CH3C(CH2)N adsorbed on Si-terminated CoSi2(111) precovered with 16.1 Si per nm² (1.12 nm² cell) was studied in rev-vdW-DF2, where its minimum adsorbate–surface C–Si distance equals 1.92 angstrom, its minimum adsorbate–surface N–Si distance equals 1.72 angstrom, its maximum C–H bond distance in the adsorbate equals 1.11 angstrom, its longest carbon-carbon bond length in the adsorbate equals 1.54 angstrom and its intra-adsorbate C–N bond length equals 1.28 angstrom.